Simulation summary

rev-vdW-DF2 run on the reaction Rh(acac)(cod)* → Rh(CH3C(O)CHC(CH2)O)(cod)* + H* on Rh(111) precovered with 10.2 Si per nm², 1.57 nm² cell, acac: acetylacetonate, cod: 1,5-cyclooctadiene (remark: this method missed its lab check on clean surfaces' barriers; a bond is so stretched that an adsorbate may be little more than its pieces; an adsorbed state may be short-lived; the barrier may be far too high, as the path may not begin at the reactant's lowest pose; only an estimate, as no saddle converged) finished: energy barrier for the surface reaction from the adsorbed initial state = 1.36 eV
ωB97M-V/SMD//B3LYP-D4 run on first intermediate along the pathway for aqueous Si–O cleavage by HF in SiO2 modeled as the Si(OH)2F-OSi(OH)3 cluster, 3 further explicit waters, etchant at 1 mol/L, associative path; at this point: adduct finished: Wiberg index of the scissile Si–O bond to the leaving group = 0.65, IAO partial charge of the central Si = 1.95 e, net atomic charge of the leaving O from IAO population analysis = -1.02 e